First-principles data

Q: What does DFT (PBEsol) give for the band of the Si-O stretch of OH bonded to Si (the higher in wavenumber of 2 such; one mode per cell) at the reacting site before the step O-H* + O-HfI3* → (O)2HfI2* + HI (earlier: HfI4 binds at O-H and loses I as HI) on amorphous SiO2 with 4.1 OH per nm² (1.5 nm² cell) (remark: not checked against measurements; one small patch, and a learned potential made the glass; rough, from few k-points)?
A: The integrated IR absorption intensity per cell, summed over both in-plane polarisations is 180 km/mol.

Task: estimate the r²SCAN+rVV10 result for the band of the twist of BH2 bonded to C and Si (one mode per cell) at the reacting site after the step BH3(g) → BH2* + H* (at the two atoms of one dimer (bare Si and bare C)) on clean Si(001)-2×1 (2.4 nm² cell) (remark: not checked against measurements; the product may have lower forms).
Answer: infrared intensity I$_⊥$ (per cell, field perpendicular to the surface plane) 0.0 km/mol